Calculated properties

## tetragonal In8Cu7NaTe16 in #82
HSEsol results
ΔE_f: -0.4 eV/atom